At the r²SCAN level, CaO2 (Cmcm) shows a calculated band gap of 2.82 eV.
According to HSE, CsKO (R3m) has a calculated band gap of 1.88 eV.
According to HSE12, AlBAsSb (Pmm2) (+4.5% uniaxial deformation along [001]) has a calculated band gap of 0.00 eV.
At the mBEEF level, CuLaBN (P4/nmm) shows a calculated band gap of 0.00 eV.